1. rhombohedral NiSi₆₄ (space group R3̄m): r2SCAN meta-GGA volume 20 Å³/atom
2. Pb7MnSn8Te16 (space group Cm): r2SCAN meta-GGA largest atomic moment 4.53 μB, magnetisation 0.00 T, lead of parallel spins over the best other order -5 meV per magnetic atom
3. rhombohedral ordered ZnSe₀.₈S₀.₂ (space group R3m): the study of doping limits (r2SCAN+rVV10, against HSE06's band edges) n-type doping limit below the conduction-band bottom 0.01 eV, p-type doping limit above the valence-band top -0.53 eV
4. Cu2GeTe3 (space group Imm2): DFT-LDA shear modulus 26 GPa, Young's modulus 68 GPa